Q: What does r2SCAN+rVV10 with HSE06 band edges give for lanthanum copper oxyselenide (102) covered by Bi2Al4O9(100)?
A: The VBO (film − the substrate) is -2.31 eV and the CBO (film − the substrate) is -1.07 eV.

Task: estimate the r2SCAN+rVV10 result for palladium(110)/aluminum arsenide (110).
Answer: shortest film–substrate distance 2.39 Å and interface dipole potential -0.25 eV